Computed values

1. BaAu11Zn (space group No. 2): DFT (PBEsol) electronic DOS in a window of about ±0.4 eV centered on the Fermi energy 0.281 states/eV per atom